DFT results

With PET-OMAD-S (machine-learned potential), we obtain for ZrIn2Ga (I4/mmm, #139) a bulk modulus of 90 GPa.
Calculations on a slab cut parallel to the (10-10) plane of Nb2IrAl3 (thickness ≈ 9 Å, indices referred to the ordered cell, Co substituted for the outermost Al) with DFT-PBEsol yield a magnetic moment of 0.1 μB/atom.
With hybrid DFT (HSE06), we obtain for Hf substituting for V (site 1 of 3) in V5Mo (P-3m1) (1 in 30) a substitution energy of 1.2 eV.
With WC, we obtain for a neutral native silicon interstitial (Si_i) in Sr2Zn3Al4Si (P-4m2, #115) (30-site supercell) a density of states within about 0.4 eV of the Fermi level of 0.328 states/eV per atom.